Simulation summary

Compound, System, Method, Remark, Surface-normal component of the infrared intensity per cell [km/mol]
a-SiO2 (4.1 OH/nm²), "band of the bend of OH bonded to Si (mixed with the motion of the slab's own bonds; Si-O stretch of OH bonded to Si; the 2nd highest in wavenumber of 3 such; one mode per cell) at the reacting site before the step O-H* + Si(nPr)(OMe)3 → O-Si(OMe)3* + C3H8, 1.5 nm² cell", rev-vdW-DF2, "not checked against measurements; one small patch, and a learned potential made the glass; less sure, as it couples to atoms that were held", 62